{"formula": "Mn3TeO8", "sg": "#3", "case": "neutral O vacancy (site 4 of 4), 24-atom cell", "xc": "r²SCAN+rVV10", "remark": "doubtful: the cell's symmetry or starting geometry may have kept it from a lower structure", "electronic density of states near the Fermi level (within about 0.4 eV) [states/eV per atom]": 0.188, "spin polarization near the Fermi level [%]": 66.66, "total spin magnetic moment of the cell [Bohr magnetons]": 20.01, "largest single-site spin moment (m_max) [Bohr magnetons]": 3.442}
{"formula": "VHf2TaC4(11-20) surface", "sg": "#166", "case": "4.7 Å film", "xc": "PET-OMAD-S (machine-learned potential)", "E_surf [J m⁻²]": 3.64}
{"formula": "BaPbMgF6", "sg": "Cmcm", "xc": "r²SCAN", "conduction-band effective mass [m_e]": 0.81}
{"formula": "Ti2Ni2Al(100) surface", "sg": "#127", "case": "13.4 Å film", "xc": "HSE12s", "electronic density of states near the Fermi level (within about 0.2 eV) [states/eV per atom]": 0.616}
{"formula": "B1 zirconium nitride", "case": "Ta-on-Zr substitution, 1 in 27", "xc": "MS-PBEl", "electronic density of states near the Fermi level (within about 0.4 eV) [states/eV per atom]": 0.319}
{"formula": "ZrO2", "sg": "Pca21", "case": "Y substituting for Zr, 1 in 8", "xc": "r²SCAN+rVV10", "total spin magnetic moment of the cell [Bohr magnetons]": 1, "largest single-site spin moment (m_max) [Bohr magnetons]": 0.413}
{"formula": "InGaAlN3", "sg": "#9", "case": "Cd-on-In substitution, 1 in 6", "xc": "HSE06", "remark": "doubtful: it includes the strain energy of another functional's geometry", "substitution energy E_sub [eV]": 2.88}
{"formula": "MnPd4Cu3", "sg": "#123", "case": "Ag-on-Cu substitution (site 2 of 3), 1 in 12", "xc": "r²SCAN", "remark": "not the ground state", "electronic density of states near the Fermi level (within about 0.4 eV) [states/eV per atom]": 0.353, "spin polarization near the Fermi level [%]": -1.14, "total spin magnetic moment of the cell [Bohr magnetons]": 18.98, "largest single-site spin moment (m_max) [Bohr magnetons]": 4.257}
{"formula": "BaAg2AlSe4", "sg": "I222", "case": "neutral Ag-on-Al antisite, 32-atom cell, from the pure elements", "xc": "PBEsol", "formation enthalpy [eV]": 3.38}
{"formula": "InGaWO6", "sg": "#113", "xc": "r²SCAN+rVV10", "atomic volume [Å^3/atom]": 11.2}
{"formula": "Mg2Co3CuO8", "sg": "#160", "case": "neutral Cu antisite on the Mg site (6-fold site), 28-atom cell", "xc": "MS0", "total spin magnetic moment of the cell [Bohr magnetons]": 5, "largest single-site spin moment (m_max) [Bohr magnetons]": 0.954}
{"formula": "TiRu", "case": "(110) film, about 9 Å thick, with Ta for the outermost Ti", "xc": "r²SCAN+rVV10", "workfunction [eV]": 4.85}
{"formula": "Sr6Y3CdAg5", "sg": "#26", "case": "middle pair", "xc": "PBEsol", "electronic density of states near the Fermi level (within about 0.4 eV) [states/eV per atom]": 0.925}
{"formula": "LaCo2BP", "sg": "#107", "case": "neutral B antisite on the P site, 25-atom cell, from the pure elements", "xc": "r²SCAN", "formation enthalpy [eV]": 1.60}
{"formula": "LaRhNiSi2", "sg": "#119", "case": "Al-on-Ni substitution, 1 in 5", "xc": "r²SCAN", "electronic density of states near the Fermi level (within about 0.4 eV) [states/eV per atom]": 0.660}
{"formula": "Na2H4AlO4Cl", "sg": "#129", "case": "neutral Cl self-interstitial, 48-atom cell", "xc": "DD-RSH-CAM", "remark": "doubtful", "computed widest DOS gap near the Fermi level EF [eV]": 5.321}
{"formula": "Mg8ScPt6(11-20) surface", "sg": "#148", "case": "7.7 Å film", "xc": "HSE06", "workfunction [eV]": 3.91}
{"formula": "Ca3V2O8", "sg": "R-3m", "xc": "r²SCAN", "remark": "doubtful", "hole effective mass (harmonic mean over directions) [m_e]": 1.992}
{"formula": "AuAg4", "case": "thin (110)-oriented layer, about 9 Å thick ({210} on the underlying cubic axes)", "xc": "HSEsol", "computed bandgap energy [eV]": 0.00}
{"formula": "ZrTi4Ir", "sg": "#12", "case": "Ag-on-Ti substitution (13-fold site), 1 in 24", "xc": "HSE06", "substitution energy E_sub [eV]": 0.77}
{"formula": "RuIr3", "sg": "#187", "case": "Pt-on-Ir substitution (next to 12 Ir), 1 in 27", "xc": "PBEsol", "electronic density of states near the Fermi level (within about 0.4 eV) [states/eV per atom]": 1.015}
{"formula": "GaAlN2", "case": "thin (010)-oriented layer, about 8 Å thick", "xc": "HSEsol", "computed bandgap energy [eV]": 2.84}
{"formula": "VSe (vanadium monoselenide)", "sg": "#63", "case": "Fe-on-vanadium substitution, 1 in 16", "xc": "HSE06", "computed widest DOS gap near the Fermi level EF [eV]": 2.264, "computed energy separation between the highest filled and lowest empty states [eV]": 2.264, "total spin magnetic moment of the cell [Bohr magnetons]": 1, "largest single-site spin moment (m_max) [Bohr magnetons]": 3.585}
{"formula": "MgPb2S2Se", "sg": "P3m1", "case": "(11-20) surface, 10.1 Å film", "xc": "HSE06", "computed bandgap energy [eV]": 1.48}
{"formula": "Sc3VO6", "sg": "#148", "xc": "AM05", "largest single-site spin moment (m_max) [Bohr magnetons]": 1.794}
{"formula": "SrIn2O4", "sg": "P21/m", "xc": "G0W0+BSE", "spectral reflectance at 589 nm [%]": 11.08, "RI at 589 nm": 1.998}
{"formula": "HfSi (hafnium monosilicide)", "case": "thin (001)-oriented layer, about 8 Å thick, with Pt for the outermost Hf", "xc": "r²SCAN", "electronic density of states near the Fermi level (within about 0.2 eV) [states/eV per atom]": 0.637}
{"formula": "Ag2GeSbS4(010) surface", "sg": "#31", "case": "12.0 Å film", "xc": "r²SCAN+D3(BJ)-ATM", "E_surf [J m⁻²]": 0.29}
{"formula": "Sr2ScO3F", "sg": "#129", "case": "neutral Sr vacancy (5-fold site), 28-atom cell", "xc": "PBEsol", "remark": "doubtful: the moment doesn't fit the electron count, so bands are partly filled on this k-mesh", "total spin magnetic moment of the cell [Bohr magnetons]": 1.875, "largest single-site spin moment (m_max) [Bohr magnetons]": 0.267}
{"formula": "rock-salt barium oxide", "case": "Ce-on-Ba substitution, 12.5% Ce", "xc": "r²SCAN+SOC", "remark": "doubtful: the moment doesn't fit the electron count, so bands are partly filled on this k-mesh", "total spin magnetic moment of the cell [Bohr magnetons]": 0.947, "largest single-site spin moment (m_max) [Bohr magnetons]": 0.852, "maximum absolute site-resolved orbital moment m_orb [Bohr magnetons]": 0.178}
{"formula": "MgZnGe3O8", "sg": "#8", "case": "neutral Mg self-interstitial, 26-atom cell, from the pure elements", "xc": "r²SCAN", "remark": "doubtful: a reported test of magnetic order or of stability may not show what is said of it", "formation enthalpy [eV]": 0.70}
{"formula": "W4Mn3Cr5Ge2Si2", "sg": "#42", "xc": "r²SCAN+rVV10", "total magnetic moment per atom [Bohr magnetons per atom]": 0.68}